Calculations on O5PaSb (No. 15) with DFT (r2SCAN) yield a density of 7.26 g/cm³, an energy above competing phases of -72 meV/atom and a cohesive energy of 6.01 eV/atom. Calculations on AuZn3 (No. 194) with DFT (r2SCAN) yield a density of 11.01 g/cm³, an energy above competing phases of 16 meV/atom, a cohesive energy of 2.10 eV/atom and a states at Fermi level of 0.21 per eV per atom. With DFT (r2SCAN), we obtain for KLuO2 (No. 166) a density of 6.72 g/cm³, an energy above competing phases of -166 meV/atom and a cohesive energy of 5.73 eV/atom. Calculations on Fe3NbNi12 (No. 123) with DFT (r2SCAN) yield a density of 8.97 g/cm³, an energy above competing phases of 23 meV/atom, a cohesive energy of 4.91 eV/atom and a states at Fermi level of 0.56 per eV per atom. Calculations on GeS27Zn26 (No. 216) with r2SCANh yield a density of 4.09 g/cm³ and an energy above competing phases of 30 meV/atom. With r2SCAN+rVV10, we obtain for ordered GaTe0.25Se0.75 (No. 186) a density of 5.15 g/cm³, an energy above competing phases of 25 meV/atom and a cohesive energy of 3.43 eV/atom. With DFT (r2SCAN), we obtain for PdSeTl (No. 62) a density of 7.90 g/cm³, an energy above competing phases of 123 meV/atom, a cohesive energy of 3.20 eV/atom and a states at Fermi level of 0.33 per eV per atom. Calculations on Nb18O36RuTi5 (No. 1) with r2SCAN+U yield a density of 5.47 g/cm³, an energy above competing phases of 74 meV/atom and a states at Fermi level of 0.07 per eV per atom.